PbLa₇GaAl₇O₂₄ (space group P1, no. 1) | HSEsol | calculated band gap with spin-orbit coupling 2.13 eV | energy above competing phases 33 meV/atom
PZT 80/20 (space group Cm, no. 8) | DFT-HSE06 | calculated band gap with spin-orbit coupling 3.79 eV | density 7.84 g/cm³ | energy above competing phases 41 meV/atom
Sr4Ca3PbS8 (space group R-3m) | DFT-HSE06 | calculated band gap with spin-orbit coupling 3.02 eV
Ti7Si16TeO48 (space group P2) | r²SCANh | calculated band gap with spin-orbit coupling 3.30 eV | density 3.30 g/cm³ | energy above competing phases 46 meV/atom